Calculations on the band of the Si-H stretch of SiH2 bonded to Cl and Ge (2 modes per cell) at the reacting site after the step SiH2Cl2(g) → SiH2Cl* + Cl* (at neighbouring atoms of two dimers in one row (bare Ge and bare Ge)) on Si (001) (2×1 phase, H-capped elsewhere) (simulation cell of 2.4 nm²) with rev-vdW-DF2 (remark: not checked against measurements; the product may have lower forms) yield an infrared intensity (per cell, field normal to the surface) of 19 km/mol.
With r2SCAN+rVV10, we obtain for HfCl$_4$ adsorbed on the α-cristobalite SiO$_2$ (101) surface (4.9 single silanols nm⁻²) (molecularly adsorbed at 0.61 per nm²) a deformation energy of the surface of 0.59 eV, a deformation energy of the adsorbate of 1.18 eV, an interaction energy of the deformed adsorbate and surface of -2.93 eV, a nonlocal dispersion term of the adsorption energy of -0.45 eV, a zero-point energy change on adsorption of 0.02 eV and a highest harmonic wavenumber of the adsorbate of 383 cm-1.
With HSE06 on r2SCAN+rVV10 geometries, we obtain for antipolar orthorhombic (Pbca) HfO2 with Bi on 12.5% of the cation sites and compensating vacancies on 3.12% of the O sites (stress-free, one quasi-random Hf28Bi4O62 cell) (remark: not checked against measurements) a calculated band gap (counting any defect levels) of 3.71 eV.
With LDA, we obtain for hexagonal wurtzite Al$_{0.75}$Sc$_{0.25}$N having Zn on 18.8% of its cation sites and compensating vacancies on 6.25% of its N sites (zero stress, one Al$_{27}$Sc$_{12}$Zn$_9$N$_{45}$ special quasirandom structure (SQS)) (remark: the same calculation in HSE06 missed its lab check) a calculated band gap (counting any defect levels) of 1.29 eV.
Calculations on the gas-phase protolysis Ir(EtCp)(cod) + HCl → Ir(cod)Cl + EtCpH (EtCpH: 1-ethylcyclopentadiene, cod: 1,5-cyclooctadiene) with transition-state theory with Eckart tunneling on r2SCAN-D4//ωB97X-D3(BJ) (remark: the same calculation in ωB97M-V missed its lab check on rates) yield a log10 of the rate constant in cm³ molecule⁻¹ s⁻¹ (100 °C, high-pressure limit) of -24.3, a log10 of the rate constant in cm³ molecule⁻¹ s⁻¹ (200 °C, high-pressure limit) of -22.0, a log10 of the rate constant in cm³ molecule⁻¹ s⁻¹ (300 °C, high-pressure limit) of -20.5 and a log10 of the rate constant in cm³ molecule⁻¹ s⁻¹ (400 °C, high-pressure limit) of -19.5.
With r²SCAN, we obtain for a Si dangling bond (backed by two N and one O) near the interface of Si4O5N2 on Si(001) (1.9 Å into the amorphous Si4O5N2 from interface 1, total charge +1, reaction: Si-H + H on an anion → bare Si + H2) (remark: one path at one site in one model; the bonds that change differ from those named; not checked against measurements) an energy of the transition state relative to the neutral dangling bond alone, H2 in the gas and a hole at the valence edge of Si of 0.20 eV and an energy of the final state relative to the neutral dangling bond alone, H2 in the gas and a hole at the valence edge of Si of -0.77 eV.
With PBEsol on r2SCAN+rVV10 geometries, we obtain for a short-circuited thin-film capacitor of (001)-oriented P4mm PbZr$_{0.5}$Ti$_{0.5}$O$_3$ contacted by the MoO$_2$ planes of two SrMoO$_3$(001) electrodes (17 cation planes thick, ending in PbO, ordered alloy, cubic perovskite SrMoO3 strained to fit the film, abrupt single-domain model) (remark: the same calculation in HSE06 missed its lab check; sensitive to spin; carriers spilled into the film in r2SCAN+rVV10, so barriers and fields reflect a pinned band edge, not the interface) an electron barrier (interface that the polarization points away from) of 0.63 eV, an electron barrier (interface that the polarization points toward) of -0.39 eV, a hole barrier (interface that the polarization points away from) of 1.77 eV and a hole barrier (interface that the polarization points toward) of 2.80 eV.
With r²SCAN, we obtain for an O vacancy near the interface of amorphous HfO2 on amorphous InGaZnO4 (0.0 Å into the amorphous HfO2 from interface 1, total charge +2, reaction: H in the O vacancy + H on a nearby anion → the vacancy + H2) (remark: one path at one site in one model; may include a change elsewhere in the stack; the products have a lower arrangement; only H's modes are counted; not checked against measurements) a zero-point correction to the forward barrier (with hydrogen) of -0.102 eV, a zero-point correction to the forward barrier (with deuterium) of -0.072 eV, a zero-point correction to the reverse barrier (with hydrogen) of -0.011 eV, a zero-point correction to the reverse barrier (with deuterium) of -0.008 eV, a zero-point correction to the reaction energy (with hydrogen) of -0.091 eV and a zero-point correction to the reaction energy (with deuterium) of -0.065 eV.
With r2SCAN+rVV10, we obtain for a freestanding (001)-oriented Hf$_{0.5}$Zr$_{0.5}$O$_2$ thin film 6 cation layers thick, cut from the ferroelectric orthorhombic Pca2_1 phase (polar axis c, Hf and Zr in alternate planes, 1×2 cell, with 2 × (OH⁻ added on the positive face and H⁺ added on the negative face), doped with 1 Ti for Hf per 53 Å² cell, dopants in the outermost cation layer at the polarization's positive face) (remark: this method missed its lab check) a segregation energy from the film's middle (negative if favorable) of -0.925 eV per Ti.
Calculations on the reaction N-H* + HfCl4 → N-HfCl3* + HCl at a full inhibitor layer of acetylacetone (enol) (bound by Hacac + NH2* → C5H7O2* + NH3; 3.4 per nm²), less one molecule per cell, on a-Si$_3$N$_4$ with an areal density of 4.3 per nm² for NH$_2$ and 4.3 per nm² for NH (at a gas pressure of 10 Pa, in a 1.16 nm² simulation cell) with transition-state theory on optB88-vdW//r2SCAN+rVV10 (remark: not checked against measurements; from a constrained structure, not a true saddle; its edge-sharing tetrahedra may be unusually reactive; one patch of a glass that a learned potential made; the separated products may be too high; the slab has a lower form; with estimated vibrations) yield a log10 of the net rate per site in s⁻¹, ignoring competing reactions (150 °C) of -8.3, a log10 of the net rate per site in s⁻¹, ignoring competing reactions (250 °C) of -3.7 and a log10 of the net rate per site in s⁻¹, ignoring competing reactions (350 °C) of -2.5.
With GGA-PBEsol, we obtain for Pt_4/ML-MoS$_2$ (ML = monolayer) (lowest-energy geometry found, no chemical reaction with the support) (remark: the same calculation in r2SCAN+rVV10 missed its lab check) a binding energy per atom against isolated adatoms (positive if bound) of 0.71 eV, an energy to detach one atom as an isolated adatom of 1.69 eV, an energy per atom relative to the bulk metal of 2.10 eV and an energy to split into adsorbed clusters of 2 and 2 atoms of 2.19 eV.
With PBEsol on r2SCAN+rVV10 geometries, we obtain for a shorted capacitor of wurtzite AlN (0001) between MoO2-ended SrMoO3(001) electrodes (8 cation planes thick, cubic perovskite SrMoO3 strained to fit the film, single domain) (remark: the same calculation in HSE06 missed its lab check; an electrode reconstructed; an interface reacted; sensitive to spin) an electron barrier (interface that the polarization points away from) of 3.05 eV, an electron barrier (interface that the polarization points toward) of 1.86 eV, a hole barrier (interface that the polarization points away from) of 1.13 eV and a hole barrier (interface that the polarization points toward) of 2.33 eV.
With r2SCAN ΔSCF, we obtain for a Zn atom (neighbours O at 1.87, 1.89 and 1.94 Å; nearest metal Ga at 2.94 Å; 2.23 Å from the defect) at interstitial H (charge +1; as a hydroxyl; nearest metals Zn at 2.2 Å, Zn at 2.5 Å, In at 2.6 Å, In at 2.8 Å and In at 2.8 Å) in amorphous In-Ga-Zn oxide (In:Ga:Zn = 1:1:2) (remark: not checked against measurements; a learned potential made the glass; without the cell's charged background, about 0.2 eV higher per unit of positive charge) a core-level Zn 2p binding-energy shift (relative to its element's mean in the defect-free film) of 0.50 eV.
Calculations on the reaction Mo(PhEt)2* → Mo(cyclo[C(CHCH3)CHCHCHCHCH])(PhEt)* + H* on Mo(110) (PhEt: ethylbenzene) with RPBE//rev-vdW-DF2 yield an energy of the transition state relative to the gas-phase reactant of 0.68 eV.
With LDA, we obtain for calcium-doped wurtzite ZnO (8.33% of cation sites) ((0001) film, +2% biaxial strain, one Zn$_{44}$Ca$_4$O$_{48}$ SQS) (remark: not checked against measurements) a longitudinal sound speed along c at open circuit of 5.97 km/s.
Calculations on [In(C$_3$H$_4$N$_2$)(H$_2$O)$_5$]^3+ + C$_3$H$_4$N$_2$ <=> [In(C$_3$H$_4$N$_2$)$_2$(H$_2$O)$_4$]^3+ + H$_2$O (aqueous) (ligand, in any protonation state: imidazole) with ωB97M-V/SMD//B3LYP-D4 with 12 explicit outer waters (remark: this method missed its lab check; the method's mean absolute error on like measurements is 1.8 log units) yield a log10 of the binding constant at 25 °C of 4.1 and a standard Gibbs energy of reaction at 25 °C of -23.5 kJ/mol.
With DD-r2SCAN, we obtain for the Vac$_\text{Ga}$–F$_\text{i}$ center in wurtzite GaN (space group P6$_3$mc, No. 186) (minimum-energy configuration at every charge state) (remark: not checked against measurements) a relaxation volume (charge -2, Fermi level at the valence band top) of 8.2 Å³, a relaxation volume (charge -2, Fermi level at the conduction band bottom) of -3.8 Å³, a slope of the formation energy with tensile biaxial strain in the (001) plane (charge -2, Fermi level at the valence band top) of -139 meV/%, a slope of the formation energy with tensile strain under uniaxial stress along [100] (charge -2, Fermi level at the valence band top, minimum over orientations) of -59 meV/% and a slope of the formation energy with tensile strain under uniaxial stress along [100] (charge -2, Fermi level at the valence band top, maximum over orientations) of -23 meV/%.
With r2SCAN+rVV10, we obtain for lutetium-doped wurtzite GaN (33.3% of cation sites) ((0001) film, +1% biaxial strain, one Ga$_{32}$Lu$_{16}$N$_{48}$ SQS) a volume per cation site of 25.92 Å³, a c/a ratio of 1.535, a mean internal parameter u of 0.3924 and a mean in-plane stress (positive if tensile) of 2.6 GPa.
With PBE0-D3(BJ)//ωB97X-D3(BJ), we obtain for the gas-phase dissociative electron attachment e⁻ + Nb(OMe)3 → Nb(OMe)2 + OCH3⁻ (remark: not checked against measurements) a thermochemical threshold energy at 0 K of 2.39 eV.
Calculations on a free-standing (001) film of 8 cation layers cut from polar orthorhombic (Pca21) HfO2 (polar axis c, with 2 × (O replaced by 2 F) on each face per 26 Å² cell, faces named by its polarization as cut) with r2SCAN+rVV10 (remark: not checked against measurements; the film left that phase as it relaxed, and what it became depends on the search) yield a mean cation Bader charge in cation layer 1 (counted from the polarization's positive face) of 2.75 e, a mean cation Bader charge in cation layer 2 (counted from the polarization's positive face) of 2.65 e, a mean cation Bader charge in cation layer 3 (counted from the polarization's positive face) of 2.65 e, a mean cation Bader charge in cation layer 4 (counted from the polarization's positive face) of 2.65 e, a mean cation Bader charge in cation layer 5 (counted from the polarization's positive face) of 2.65 e and a mean cation Bader charge in cation layer 6 (counted from the polarization's positive face) of 2.65 e.
Calculations on Cl substituting for Ti at the (131) twin boundary in C54 TiSi2 (substituting on the most compressed Ti site, one solute atom per 0.73 nm², with a the shortest axis and c the longest) with r²SCAN (remark: not checked against measurements; the solute relaxes over 1 Å off that site) yield a segregation energy from a substitutional site in bulk TiSi2 (negative if bound) of -0.12 eV.
With RPBE//rev-vdW-DF2, we obtain for the reaction CH$_2$CH* + O* → CH$_2$C* + OH* on the Rh(111) surface (remark: not checked against measurements) a reaction energy (each species adsorbed separately) of -0.15 eV.
With RPBE-D3//r2SCAN+rVV10, we obtain for adsorbed HCl on a hydroxylated wurtzite ZnO(10$\bar{1}$0) slab with 3.0 terminal OH, 3.0 bridging OH and 3.0 H$_2$O per square nanometre (molecularly adsorbed at 0.75 per nm²) (remark: not checked against measurements; at best metastable, as a reacted form is lower in r2SCAN+rVV10) an adsorption energy (negative if bound) of -0.45 eV.
With r2SCAN ΔSCF, we obtain for an O atom (neighbours Ga at 1.87 Å (which has 3 O), In at 2.11 Å (4 O), In at 2.22 Å (4 O); 2.26 Å from the defect) at an O vacancy holding one H (charge +1; as H on metal; the missing O was bonded to 1 In, 1 Ga and 1 Zn; nearest metals Ga at 1.6 Å, Zn at 2.1 Å, In at 2.5 Å, Zn at 3.0 Å and In at 3.6 Å) in InGaZnO$_4$ in a low-density amorphous state at 5.24 g/cm³ (remark: not checked against measurements; a learned potential made the glass; without the cell's charged background, about 0.2 eV higher per unit of positive charge) a core-level O 1s binding-energy shift (relative to its element's mean in the defect-free film) of 0.25 eV.
Calculations on the gas-phase dissociation InMe2Et⁺ → InMe2 + C2H5⁺ with ωB97M-V//ωB97X-D3(BJ) (remark: not checked against measurements) yield a dissociation energy at 0 K of 2.88 eV.
Calculations on an ordered monolayer of the sulfonic acid C6H6O3S (R-SO3H → RSO3* + H*, R = phenyl, H* on a surface anion) on adsorbate-free α-Al$_2$O$_3$(0001) (2-molecule cell, 5.11 molecules/nm²) with r2SCAN+rVV10 on rev-vdW-DF2 geometries (remark: this kind of calculation missed its lab check; such changes were mostly too negative; includes a rearrangement of the surface) yield a change in work function on coating (the step in the vacuum level, with no band bending) of -2.90 eV.
With optB88-vdW//r2SCAN+rVV10, we obtain for the reaction Hf(NEtMe)4 → C12H31HfN4* + H* (by C-H scission, on the surface's metal atoms; Hf(NEtMe)4 = tetrakis(ethylmethylamido)hafnium) on Ru(0001), with a quarter layer of O in hcp hollows (2×2) (1.01 nm² cell) (remark: not checked against measurements) a reaction energy (from the separated reactants to the adsorbed products, with the surface annealed) of -2.64 eV.
Calculations on a freestanding (110)-oriented Hf$_{0.5}$Zr$_{0.5}$O$_2$ thin film 8 cation layers thick, cut from the ferroelectric orthorhombic Pca2_1 phase (c-axis polarization, alternating hafnium and zirconium planes, H$_2$O uptake of 3 per 37 Å² per side) with r2SCAN+rVV10 (remark: not checked against measurements) yield a change from the bulk in the spacing between cation layers 1 and 2 (counted from the surface, mean of both faces) of 2.5 %, a change from the bulk in the spacing between cation layers 2 and 3 (counted from the surface, mean of both faces) of -1.5 %, a change from the bulk in the spacing between cation layers 3 and 4 (counted from the surface, mean of both faces) of 1.7 % and a change from the bulk in the spacing between cation layers 4 and 5 (counted from the surface, mean of both faces) of -0.9 %.
With ωB97M-V//ωB97X-D3(BJ), we obtain for dissociative electron ionisation of an isolated ReO$_3$H molecule giving neutral ReO$_3$, H⁺ and 2 outgoing electrons (remark: not checked against measurements) a thermochemical threshold energy at 0 K of 16.89 eV.
With transition-state theory on optB88-vdW//r2SCAN+rVV10, we obtain for the reaction C4H9S* → C4H9* + S* at a full inhibitor layer of butanethiol (bound by BuSH → C4H9S* + ½ H2; 5.6 per nm²) on bare TiN(100) (1.78 nm² cell) (remark: r2SCAN+rVV10 missed its lab check on layers' densities and losses; the loss may only thin the layer; the product can fall back, so it assumes a further step that takes 1 s; the products may lie far above their lowest places) a log10 of the net rate per site in s⁻¹, ignoring competing reactions (150 °C) of -25.5, a log10 of the net rate per site in s⁻¹, ignoring competing reactions (250 °C) of -20.6, a log10 of the net rate per site in s⁻¹, ignoring competing reactions (350 °C) of -17.2 and a log10 of the net rate per site in s⁻¹, ignoring competing reactions (450 °C) of -14.8.
With TASK on r2SCAN geometries, we obtain for GaAs (F-43m) with Si on 3.12% of the As sites (6.9×10²⁰ cm⁻³) (periodic array of neutral dopants, at the undoped r2SCAN lattice, no spin-orbit coupling) (remark: not checked against measurements) a Fermi level below the valence band edge of 0.228 eV and a Fermi level below the conduction band edge of 1.748 eV.
Calculations on a Zr$_\text{Cd}$ center in wurtzite CdS (space group P6$_3$mc, No. 186) with HSE (remark: less sure for a partly filled d or f shell) yield a transition level above valence band (+2/+1) of 1.87 eV and a transition level below conduction band (+2/+1) of 0.35 eV.